Simulation summary

When Si incorporated on the As sublattice (Si_{As}) in Ca4AsS2Cl (I4/mmm) (1 in 4) is calculated with HSE (remark: doubtful), the calculated largest E_g near the Fermi energy is 0.777 eV. We ran HSE on Sc incorporated on the Ba sublattice (Sc_{Ba}) in lithium barium phosphide (LiBaP) (P-6m2) (1 in 8) and found that its calculated largest E_g near the Fermi energy is 1.063 eV, its calculated energy of the lowest unoccupied state relative to the highest occupied state is 0.000 eV, its total spin magnetic moment of the cell is 1 μ_B and its maximum local spin moment is 0.328 μ_B. We ran HSE on Zn substituting for Tl in KTlSe3 (Cmc21) (1 in 8) and found that its calculated largest E_g near the Fermi energy is 0.590 eV and its calculated energy of the lowest unoccupied state relative to the highest occupied state is 0.000 eV. We ran PBE0 on Ga4TiO8 (P-1) and found that its calculated largest E_g near the Fermi energy is 4.974 eV and its calculated energy of the lowest unoccupied state relative to the highest occupied state is 4.974 eV. When Bi substituting for Sb in CsNaSb (I4/mmm) (1 in 10) is calculated with B3LYP (remark: doubtful), the calculated largest E_g near the Fermi energy is 0.841 eV and the calculated energy of the lowest unoccupied state relative to the highest occupied state is 0.841 eV. We ran GW (G₀W₀@r2SCAN) on magnesium tin oxide (MgSn2O5) (Cmc21) and found that its calculated largest E_g near the Fermi energy is 4.000 eV and its calculated energy of the lowest unoccupied state relative to the highest occupied state is 4.000 eV. We ran HSE on a neutral Si-on-Ge antisite (Si_{Ge}) in GeSi3 (Pmmn) (32-atom cell) and found that its calculated largest E_g near the Fermi energy is 1.127 eV and its calculated energy of the lowest unoccupied state relative to the highest occupied state is 1.127 eV. When Si2SSe3 (Cm) is calculated with HSE06+D3(BJ), the calculated largest E_g near the Fermi energy is 2.739 eV and the calculated energy of the lowest unoccupied state relative to the highest occupied state is 2.739 eV. When a neutral H interstitial in Cd4ZnS3Se2 (Cm) (30-atom cell) is calculated with LDA, the calculated largest E_g near the Fermi energy is 0.526 eV and the calculated energy of the lowest unoccupied state relative to the highest occupied state is 0.000 eV. When a neutral Ga-on-As antisite (site 2 of 3) in Ga8P3As5 (P2) (32-atom cell) is calculated with HISS (remark: doubtful), the calculated largest E_g near the Fermi energy is 0.976 eV, the total spin magnetic moment of the cell is 2 μ_B and the maximum local spin moment is 0.228 μ_B. When a neutral As vacancy defect (Vac_{As}) (site 1 of 3) in In2Al3As3Sb2 (Imm2) (50-atom cell) is calculated with HSE, the calculated largest E_g near the Fermi energy is 0.473 eV and the calculated energy of the lowest unoccupied state relative to the highest occupied state is 0.000 eV. We ran HISS+SOC on a neutral Bi-on-In antisite (Bi_{In}) (site 1 of 3) in BiIn3Sb2Te9 (P1) (30-atom cell) and found that its calculated largest E_g near the Fermi energy is 0.361 eV and its calculated energy of the lowest unoccupied state relative to the highest occupied state is 0.361 eV. We ran LDA on Ga4Se3S (P-6m2) and found that its calculated largest E_g near the Fermi energy is 0.730 eV and its calculated energy of the lowest unoccupied state relative to the highest occupied state is 0.730 eV. We ran HSE on Sb incorporated on the Si sublattice (Sb_{Si}) in gamma-Y2Si2O7 (1 in 8) and found that its calculated largest E_g near the Fermi energy is 2.398 eV, its calculated energy of the lowest unoccupied state relative to the highest occupied state is 2.043 eV, its total spin magnetic moment of the cell is 1 μ_B and its maximum local spin moment is 0.240 μ_B. When P incorporated on the Ge sublattice (P_{Ge}) (next to 1 Ge, 1 Si and 2 Sn) in Si3Ge2Sn (Cm) (1 in 12) is calculated with HSE, the calculated largest E_g near the Fermi energy is 0.729 eV and the calculated energy of the lowest unoccupied state relative to the highest occupied state is 0.000 eV. When a neutral O interstitial (O_{i}) in cubic KTaO3 (40-atom cell) is calculated with GGA-PBEsol, the calculated largest E_g near the Fermi energy is 1.719 eV and the calculated energy of the lowest unoccupied state relative to the highest occupied state is 1.719 eV. Measurements on undoped KTaO3 (perovskite, Pm-3m) find a band gap of 3.6 eV.